First-principles data

According to DD-r2SCANH, W₂CrTeO₁₂ [P1] has a calculated widest gap near the Fermi level of 3.648 eV and a calculated gap between filled and empty levels of 3.648 eV.
According to MS-B86bl, a V_Te⁰ center (site 1 of 3) in ordered CdSe₀.₅Te₀.₅ [Pmm2] (supercell of 24 atoms) has a calculated widest gap near the Fermi level of 0.918 eV and a calculated gap between filled and empty levels of 0.918 eV.
According to PBEsol, an In_Cd center (site 2 of 2) in ordered Mg₀.₄Cd₀.₆S [R3̄m] (site fraction 1/9) has a calculated widest gap near the Fermi level of 0.778 eV and a calculated gap between filled and empty levels of 0.000 eV.
At the BEEF-vdW level, an O_F center in rutile-type NiF₂ (site fraction 1/16) shows a calculated widest gap near the Fermi level of 0.662 eV. When undoped NiF2 (P42/mnm) is measured, the band gap is 9.0 eV.